Computed values

Calculations on alpha-GaHO2(010) (Pnma, no. 62) (4.5 Å film) with DFT-HSE06 yield a calculated band gap Eg of 4.65 eV. Measurements on GaHO2 (α, orthorhombic, Pnma) find an optical gap of 5.27 eV (direct allowed, sol-gel film on quartz annealed at 300 C, UV-VIS absorption).
Calculations on AsN2O2Sb (P1, no. 1) with DFT (LDA) yield a calculated band gap Eg of 1.60 eV.
Calculations on Au3Co2Ti3(10-10) (P-62m, no. 189) (5.9 Å film) with HSEsol yield a calculated band gap Eg of 0.00 eV.
Calculations on MoReS4 (Cm, no. 8) with HSE06+D3(BJ) yield a calculated band gap Eg of 0.83 eV.
Calculations on Ga3Pd2 (C2/m, no. 12) with optPBE-vdW yield a calculated band gap Eg of 0.00 eV.
With mTASK, we obtain for ClHORb2(010) (P21/m, no. 11) (4.4 Å film) (remark: doubtful: the result may have an error that comes from the set-up or the analysis) a calculated band gap Eg of 4.66 eV.
With DFT-HSE06, we obtain for AlIn4N5(010) (Cm, no. 8) (3.4 Å film) (remark: doubtful: the cells may differ in a second way, such as a distortion that only some of them made, so their differences needn't come from the stated change) a calculated band gap Eg of 2.02 eV.
Calculations on Mo3Si4Ge2 (C2) with DFT-HSE06 yield a calculated band gap Eg of 0.46 eV.
With DFT-HSE06, we obtain for Pt5Ru (Amm2, no. 38) a calculated band gap Eg of 0.00 eV.
With DFT-HSE06, we obtain for a (001)-oriented film of AsRhTe (about 12 Å thick, with P for the outermost As) a calculated band gap Eg of 0.51 eV.
Calculations on BiFO2Pb(001) (P21/m, no. 11) (14.4 Å film) with DFT (LDA) yield a calculated band gap Eg of 2.24 eV.
With DFT-HSE06, we obtain for Bi3SbTe6(010) (P21/m, no. 11) (8.6 Å film) a calculated band gap Eg of 1.29 eV.
With HSE12, we obtain for the (100) surface of BaZnO2 (Pna21) (12.6 Å film) a calculated band gap Eg of 3.14 eV.
Calculations on CN3Ta4(11-20) (P-6m2, no. 187) (5.9 Å film) with DFT-HSE06 yield a calculated band gap Eg of 0.00 eV.
Calculations on a (110) film of Pt4Pd5Zn4 (about 14 Å thick (on the ordered crystal's own axes), with Au for the outermost Pt) with DFT-HSE06 yield a calculated band gap Eg of 0.00 eV.
Calculations on HfGeO4 (Cmmm) with HSE06@PBE yield a calculated band gap Eg of 3.44 eV.
With PBEsol+DMFT, we obtain for IrLa3Ni2Zn3 (P-6, no. 174) a calculated band gap Eg of 0.00 eV.
With DFT-r2SCAN, we obtain for GeLaRh(001) (C2/m, no. 12) (10.4 Å film) a calculated band gap Eg of 0.00 eV.
Calculations on CdPb2S5Sn2(11-20) (R-3m, no. 166) (8.1 Å film) with HSE03 yield a calculated band gap Eg of 1.64 eV.
Calculations on InGa2AlAs4 (C2) with DD-PBE0 yield a calculated band gap Eg of 1.10 eV.
Calculations on Cu3Ge(100) (I4/mmm, no. 139) (14.7 Å film) with HISS yield a calculated band gap Eg of 0.00 eV.
Calculations on IrPZr(10-10) (P-62m, no. 189) (11.0 Å film) with DFT-HSE06 yield a calculated band gap Eg of 0.00 eV.
Calculations on Al8AsP3Sb4 (R-3m, no. 166) with DFT-HSE06 yield a calculated band gap Eg of 0.00 eV.
With DFT-r2SCAN, we obtain for the (11-20) surface of MoSiC2 (R3m) (7.7 Å film) a calculated band gap Eg of 0.00 eV.